Relaxed structures from a DFT study of interstitial C near the interface of Al2O3 on 4H-SiC(0001)

They can include metastable forms and reference structures, such as a clean host or a free molecule. Learned potentials proposed many of the starting structures, and made any amorphous part.

A periodic cell (Al100C151H8O162Si150, charge -4), relaxed in HSE06:
571
Lattice="10.6706 11.0892 0 -11.5242 11.0892 0 0.2194 0.2714 24.2736" pbc="T T T"
C -3.366 11.862 0.129
C -3.784 3.717 0.238
C -4.645 6.65 0.177
C 0.412 8.2 0.202
C -5.524 9.624 0.241
C 5.576 9.611 0.193
C 7.745 11.862 0.165
C -1.196 14.174 0.213
C -4.214 14.823 0.221
C -7.238 15.529 0.209
C 3.85 15.519 0.162
C -5.044 17.734 0.24
C -0.003 19.264 0.233
C 0.005 0.126 0.285
C -0.778 3.076 0.266
C 3.416 7.506 0.306
C -7.66 7.554 0.336
C -2.455 8.889 0.272
C -8.496 10.519 0.326
C 2.577 10.467 0.271
C -0.388 11.159 0.289
C 4.742 12.593 0.324
C 1.788 13.416 0.348
C -2.847 19.995 0.268
C 2.219 2.349 0.391
C 1.276 5.232 0.377
C -1.654 5.97 0.432
C -6.352 12.609 0.36
C 0.869 16.33 0.376
C -2.071 17.057 0.438
Si -2.495 2.499 0.819
Si -6.371 6.189 0.752
Si 4.735 6.187 0.788
Si -4.234 8.389 0.797
Si 6.891 8.393 0.799
Si -10.24 9.911 0.813
Si -5.051 11.338 0.829
Si 6.053 11.343 0.808
Si -2.917 13.595 0.78
Si 5.172 14.349 0.841
Si 0.459 1.842 0.905
Si -3.39 5.443 0.875
Si 1.681 7.012 0.87
Si 3.91 9.202 0.911
Si 0.86 9.885 0.881
Si -2.117 10.661 0.857
Si 8.99 10.674 0.904
Si 0.027 12.921 0.858
Si -5.915 14.356 0.868
Si -3.796 16.524 0.91
Si 1.275 18.105 0.87
Si 2.631 4.061 1.014
Si -1.205 7.689 0.989
Si -7.189 9.236 0.958
Si -8.038 12.179 1.03
Si 3.055 12.153 0.976
Si 2.208 15.137 0.981
Si -1.614 18.775 1
Si -0.409 4.737 1.064
Si -0.813 15.823 1.053
C -2.504 2.513 2.744
C -6.374 6.223 2.703
C 4.73 6.223 2.723
C -4.207 8.424 2.726
C 6.899 8.432 2.72
C -10.199 9.938 2.744
C 6.03 11.378 2.732
C -2.927 13.605 2.723
C 0.489 1.808 2.797
C -3.381 5.468 2.777
C 1.736 6.964 2.78
C -1.229 7.699 2.848
C -7.213 9.224 2.829
C 3.88 9.201 2.785
C 0.905 9.915 2.776
C -2.087 10.656 2.758
C 9.007 10.657 2.789
C -5.061 11.387 2.75
C 3.035 12.142 2.824
C 0.057 12.883 2.764
C -5.923 14.361 2.772
C 5.164 14.353 2.752
C 2.184 15.108 2.838
C -3.796 16.553 2.797
C 1.326 18.06 2.78
C 2.611 4.03 2.862
C -0.39 4.742 2.896
C -8.054 12.164 2.867
C -0.808 15.826 2.886
C -1.649 18.789 2.854
Si -1.233 1.298 3.403
Si -2.115 4.233 3.429
Si -5.093 4.994 3.381
Si 3.037 5.762 3.422
Si -2.952 7.196 3.407
Si -5.927 7.947 3.368
Si 5.179 7.946 3.361
Si -8.922 8.702 3.408
Si 2.176 8.686 3.411
Si -0.809 9.432 3.415
Si -3.793 10.151 3.382
Si 7.303 10.156 3.386
Si -6.758 10.92 3.442
Si 4.333 10.907 3.411
Si -9.774 11.648 3.42
Si 1.319 11.639 3.408
Si -1.662 12.383 3.385
Si -4.633 13.115 3.373
Si 6.454 13.111 3.365
Si 3.475 13.875 3.429
Si -2.528 15.317 3.431
Si -5.509 16.085 3.398
Si 2.613 16.844 3.412
Si -3.369 18.288 3.409
Si -1.226 20.527 3.414
Si 0.903 3.514 3.469
Si 0.048 6.476 3.465
Si -7.616 13.887 3.454
Si 0.48 14.592 3.452
Si -0.364 17.564 3.46
C -1.232 1.301 5.298
C 0.906 3.513 5.341
C -2.101 4.245 5.316
C 3.037 5.745 5.314
C 0.05 6.472 5.34
C -2.948 7.204 5.301
C -5.93 7.943 5.279
C 5.171 7.947 5.268
C -8.92 8.688 5.306
C 2.18 8.683 5.303
C -0.808 9.433 5.303
C -3.795 10.156 5.283
C 7.3 10.158 5.279
C -6.774 10.914 5.321
C 4.318 10.903 5.293
C -9.769 11.645 5.307
C 1.323 11.638 5.296
C -1.662 12.384 5.287
C -4.644 13.121 5.281
C 6.446 13.116 5.272
C -7.626 13.875 5.333
C 3.465 13.864 5.313
C 0.481 14.591 5.329
C -2.518 15.331 5.319
C -5.507 16.087 5.294
C 5.584 16.083 5.282
C 2.61 16.828 5.307
C -0.371 17.557 5.335
C -3.372 18.296 5.297
C -1.226 20.525 5.3
Si 0.476 1.784 5.933
Si 2.614 4.017 5.944
Si -0.387 4.743 5.943
Si -3.381 5.482 5.924
Si 4.746 6.232 5.924
Si 1.756 6.965 5.949
Si -1.242 7.707 5.928
Si -4.229 8.437 5.92
Si 6.873 8.439 5.913
Si -7.206 9.18 5.926
Si 3.892 9.176 5.915
Si 0.899 9.914 5.926
Si -2.093 10.66 5.917
Si 9.008 10.66 5.908
Si -5.066 11.395 5.919
Si 6.024 11.391 5.905
Si -8.061 12.141 5.932
Si 3.034 12.133 5.915
Si 0.045 12.866 5.928
Si -2.946 13.609 5.926
Si 8.144 13.61 5.92
Si -5.913 14.362 5.926
Si 5.176 14.358 5.915
Si 2.186 15.101 5.942
Si -0.802 15.829 5.948
Si -3.796 16.574 5.925
Si 4.314 17.315 5.928
Si -1.661 18.796 5.92
Si 0.479 21.009 5.929
Si 1.333 18.052 5.951
C 0.48 1.785 7.809
C 2.612 4.011 7.825
C -0.387 4.742 7.821
C -3.371 5.486 7.803
C 4.745 6.229 7.808
C 1.753 6.954 7.83
C -1.241 7.707 7.803
C -4.232 8.439 7.804
C 6.868 8.44 7.793
C -7.209 9.184 7.818
C 3.887 9.174 7.803
C 0.901 9.902 7.805
C -2.095 10.659 7.801
C 9.005 10.66 7.784
C -5.076 11.393 7.799
C 6.015 11.387 7.783
C -8.063 12.141 7.811
C 3.033 12.128 7.788
C 0.047 12.86 7.803
C -2.951 13.611 7.811
C 8.14 13.611 7.804
C -5.911 14.365 7.809
C 5.178 14.36 7.799
C 2.184 15.094 7.824
C -0.8 15.828 7.829
C -3.787 16.58 7.802
C 4.314 17.312 7.811
C 1.33 18.044 7.834
C -1.664 18.798 7.788
C 0.481 21.008 7.8
Si -0.818 3.006 8.423
Si -1.669 5.988 8.443
Si -2.529 8.931 8.439
Si 8.575 8.934 8.424
Si 5.593 9.666 8.445
Si 2.604 10.408 8.437
Si -0.378 11.131 8.434
Si -3.382 11.883 8.439
Si 7.711 11.877 8.417
Si -6.348 12.634 8.422
Si 4.742 12.629 8.409
Si -9.335 13.372 8.445
Si 1.759 13.36 8.431
Si -1.237 14.093 8.432
Si -7.199 15.592 8.438
Si -2.08 17.08 8.444
Si -5.067 17.806 8.444
Si 0.039 19.286 8.438
Si -0.805 22.23 8.418
Si 1.321 5.229 8.462
Si -4.651 6.711 8.454
Si 3.462 7.455 8.454
Si 0.464 8.181 8.453
Si -5.5 9.671 8.461
Si -8.493 10.418 8.457
Si -4.207 14.872 8.456
Si 6.876 14.864 8.455
Si 3.894 15.585 8.454
Si 0.907 16.318 8.498
Si 3.038 18.547 8.463
C -0.829 2.992 10.293
C -1.656 6 10.311
C -4.647 6.705 10.326
C 3.451 7.449 10.346
C 0.468 8.161 10.344
C -2.534 8.932 10.312
C 8.566 8.942 10.293
C 5.584 9.661 10.34
C 2.601 10.404 10.324
C -0.376 11.108 10.317
C -3.4 11.878 10.329
C 7.691 11.868 10.298
C -6.349 12.65 10.287
C 4.74 12.631 10.271
C 1.763 13.345 10.306
C -9.33 13.379 10.349
C -1.248 14.074 10.302
C -7.2 15.587 10.326
C 3.901 15.571 10.34
C -2.066 17.097 10.311
C -5.067 17.805 10.315
C 3.035 18.553 10.344
C 0.033 19.296 10.3
C -0.809 22.228 10.283
C 1.315 5.209 10.366
C -5.501 9.675 10.36
C -8.497 10.436 10.357
C -4.198 14.894 10.366
C 6.889 14.876 10.368
C 0.911 16.306 10.417
Si 0.466 1.768 10.883
Si 2.62 4.011 10.94
Si -0.429 4.723 10.937
Si 4.763 6.231 10.934
Si -2.104 10.646 10.902
Si 8.998 10.657 10.878
Si 5.981 11.388 10.946
Si 3.047 12.128 10.921
Si 0.055 12.848 10.887
Si -2.958 13.598 10.895
Si 8.133 13.58 10.87
Si 5.185 14.337 10.928
Si -5.902 14.366 10.908
Si -1.664 18.824 10.942
Si -3.335 5.541 11.022
Si 1.745 6.927 10.962
Si -1.256 7.717 10.966
Si -4.234 8.416 10.998
Si 6.872 8.433 10.98
Si -7.211 9.187 10.959
Si 3.881 9.177 10.954
Si 0.909 9.875 10.959
Si -5.114 11.405 10.977
Si -8.039 12.163 10.952
Si 2.207 15.045 11.002
Si -0.838 15.814 10.959
Si -3.746 16.652 11.022
Si 4.319 17.308 10.956
Si 1.309 18.08 10.971
Si 0.455 21.001 10.963
H 0.486 1.721 12.355
H 4.743 6.203 12.421
H 0.083 12.803 12.36
H 4.32 17.293 12.436
O -0.565 4.631 12.514
O -2.053 10.687 12.535
O 9.08 10.723 12.508
O 8.049 13.458 12.523
O -1.059 15.682 12.52
O 1.281 18.286 12.547
O 2.775 4.02 12.618
O -3.153 5.707 12.641
O 1.82 6.875 12.618
O -1.376 7.866 12.616
O -4.198 8.27 12.592
O 6.907 8.32 12.574
O -7.24 9.341 12.587
O 3.805 9.278 12.59
O 0.917 9.671 12.597
O -5.323 11.527 12.617
O 5.815 11.464 12.58
O 3.198 12.137 12.577
O -7.884 12.275 12.624
O -3.084 13.504 12.552
O 5.211 14.171 12.592
O -5.92 14.293 12.57
O 2.396 14.808 12.59
O -3.61 16.858 12.632
O -1.787 18.994 12.588
O 0.37 20.927 12.597
Al -6.859 10.874 13.479
Al 4.292 10.863 13.509
Al 3.584 13.843 13.511
Al -7.485 14.01 13.538
Al -3.431 18.508 13.532
Al -3.062 7.342 13.584
Al -1.732 4.007 13.673
Al 2.004 8.45 13.676
Al -1.022 9.339 13.731
Al 9.133 12.085 13.744
Al 6.508 13.306 13.659
Al -4.655 13.364 13.713
Al -2.169 15.02 13.69
Al -1.374 20.529 13.654
Al -1.979 12.031 13.777
Al 1.584 19.496 13.768
Al 2.515 5.359 13.961
O -0.756 2.551 14.127
O -1.195 13.573 14.161
O -3.358 3.666 14.511
O -0.699 10.988 14.456
O 10.393 11.082 14.477
O -3.832 14.786 14.549
O -2.477 8.794 14.646
O 2.715 10.01 14.608
O -8.348 10.101 14.598
O 7.529 12.02 14.567
O -3.576 12.065 14.604
O 4.616 12.674 14.551
O -6.393 13.073 14.63
O -2.83 19.951 14.6
O 3.905 4.361 14.732
O 2.844 7.01 14.728
O 0.452 8.738 14.768
O 3.675 15.134 14.788
O 2.446 18.167 14.758
O 0.074 19.979 14.767
Al -10.064 10.899 14.862
Al 1.036 10.854 14.87
O -9.542 12.631 14.881
O 1.533 12.555 14.92
O 1.243 4.462 14.971
O -1.81 16.152 15.048
Al 0.703 2.694 15.079
O -1.348 5.097 15.065
O 5.205 10.241 15.087
Al 0.265 13.717 15.123
O 0.786 15.431 15.067
Al 2.344 16.319 15.064
O -5.995 10.641 15.183
O -3.879 17.856 15.217
O -3.486 6.679 15.261
Al 6.702 11.022 15.714
Al -3.582 16.157 15.682
Al -3.161 4.977 15.754
Al -4.394 11.188 15.838
Al 0.098 5.377 16.018
Al 3.843 9.456 16.02
Al -0.369 16.462 15.998
Al -7.274 9.659 16.075
Al -6.771 12.386 16.22
Al -3.358 19.399 16.215
Al -3.028 8.279 16.278
Al 4.342 12.298 16.253
Al -7.112 15.394 16.421
O 0.295 17.95 16.442
Al 2.788 7.056 16.491
Al 4.209 15.303 16.523
Al 2.71 18.316 16.54
O 0.913 6.812 16.585
O -6.383 8.194 16.629
Al 0.332 8.537 16.622
O 0.564 10.524 16.642
O -10.5 10.598 16.65
Al -0.09 19.632 16.592
O -0.128 2.327 16.661
O -0.592 13.326 16.695
O -5.336 15.413 16.749
O 4.51 7.869 16.819
O 2.292 8.76 16.847
O 6.022 12.29 16.847
O 6.008 15.227 16.753
O -8.753 8.822 16.882
O 7.356 9.893 16.876
O -3.713 10.006 16.917
O -5.125 12.47 16.914
O 3.535 10.934 17.011
C 2.86 16.512 17.006
O -7.651 11.101 17.116
O -7.508 13.777 17.12
O -1.431 8.413 17.157
O 3.775 13.656 17.211
O -1.851 19.545 17.165
O -2.16 5.004 17.341
O 3.217 5.441 17.273
O -2.721 16.036 17.312
Al 0.236 0.856 17.554
Al -0.156 11.895 17.598
O -0.152 15.697 17.646
O 0.372 4.616 17.666
O -3.882 7.398 17.747
Al 6.484 13.803 17.734
Al -4.655 14.026 17.694
O -4.247 18.427 17.703
Al -1.041 3.493 17.814
Al 1.966 10.322 17.82
Al -1.487 14.548 17.79
Al -9.219 10.33 17.932
O -2.995 13.62 18.11
O 8.168 13.573 18.101
Al 5.626 7.689 18.184
Al -5.677 7.702 18.257
O 1.478 12.035 18.343
Al 1.508 16.111 18.278
Al -2.555 6.38 18.399
O -9.714 12.09 18.445
Al -2.913 17.447 18.354
Al 1.891 5.048 18.457
O 9.667 11.125 18.506
Al 7.13 10.221 18.649
O -1.399 11.154 18.618
Al -8.255 13.08 18.564
Al 2.868 13.098 18.612
O 0.191 19.982 18.586
O 0.549 8.95 18.654
Al -4.007 10.27 18.701
O 5.548 9.379 18.881
O -5.561 9.512 18.884
Al -1.242 8.986 18.983
Al -1.597 20.035 18.996
O -7.32 7.671 19.115
O 2.395 3.45 19.229
O 1.934 14.49 19.209
O -0.442 2.552 19.287
O 2.717 9.855 19.32
O -0.922 13.659 19.329
O -1.371 7.186 19.435
Al 8.793 12.412 19.425
Al -2.369 12.477 19.441
O 5.81 14.368 19.377
O -5.362 14.503 19.355
O -1.729 18.215 19.388
Al 1.624 19.136 19.445
O -5.525 6.246 19.545
O 5.341 6.397 19.529
O -8.489 9.885 19.483
O 6.946 11.802 19.532
O -6.947 12.209 19.546
O 4.18 12.155 19.534
O 8.175 9.216 19.592
O -2.924 9.293 19.64
O -4.163 11.872 19.593
O 1.177 17.318 19.556
O 1.693 6.344 19.693
Al -6.854 10.384 19.667
Al 4.312 10.362 19.667
O -2.886 5.326 19.807
O -3.416 16.525 19.791
Al 1.756 8.352 19.857
Al -4.551 4.918 19.999
Al -5.07 16.147 19.968
Al 1.036 2.733 20.17
Al 0.565 13.948 20.181
Al -5.569 13.078 20.434
Al 5.564 12.988 20.482
O 3.324 8.039 20.678
Al 3.8 17.958 20.67
Al -1.708 6.234 20.948
Al -2.088 17.342 20.921
O -1.321 20.574 20.906
O -0.934 9.601 21.032
Al 4.426 6.839 21.068
O 9.288 12.016 21.142
O -9.917 12.424 21.138
O 1.065 12.425 21.071
O 0.714 4.111 21.229
O -1.963 12.116 21.242
O 0.28 15.308 21.224
O 2.062 18.856 21.247
Al 1.495 5.763 21.438
Al -2.688 9.126 21.437
Al 8.507 9.131 21.375
O -6.779 10.091 21.404
O 4.508 10.236 21.437
Al 1.151 17.069 21.375
O 1.353 9.099 21.526
Al -0.393 11.284 21.499
O 3.035 16.485 21.493
O 3.429 5.437 21.635
O 4.046 13.571 21.629
O -7.037 13.664 21.636
Al -0.578 22.192 21.595
O -0.093 6.823 21.721
O -2.931 7.324 21.695
O -0.527 17.951 21.738
O -3.252 18.44 21.722
O -4.619 4.967 21.829
O -5.607 7.715 21.761
O 6.89 13.312 21.811
O -4.314 13.382 21.806
O -5.093 16.184 21.809
O 5.715 7.822 21.876
O -4.006 10.234 22.011
O 7.284 10.298 21.994
O -2.271 15.773 22.036
O -1.815 4.637 22.071
Al 3.012 9.292 22.059
Al -8.333 9.384 22.112
Al 2.571 12.516 22.116
O 0.658 20.917 22.097
Al -8.442 12.574 22.158
Al -3.355 11.906 22.385
Al 8.011 11.934 22.408
Al -4.383 6.69 22.474
Al -0.062 8.532 22.492
Al 5.758 9.554 22.499
Al -3.846 15 22.523
Al -0.487 19.594 22.538
Al -3.388 3.857 22.552
Al -5.61 9.395 22.567
Al -7.528 15.154 22.645
Al 3.56 15.156 22.552
Al -4.64 17.829 22.581
Al -0.636 15.371 22.733
Al -0.231 4.149 22.761
O 2.771 10.949 23.047
O -1.816 9.081 23.147
O -2.17 20.223 23.144
O -0.07 0.63 23.192
O 2.653 2.848 23.218
O 1.211 5.258 23.244
O 3.529 8.051 23.176
O -8.153 11.121 23.155
O -0.056 11.334 23.154
O 2.204 13.897 23.171
O 0.828 16.413 23.235
O -7.368 8.507 23.322
H -6.165 12.872 23.542
H 4.939 12.862 23.505
H -1.366 6.279 23.619
H -1.805 17.382 23.623
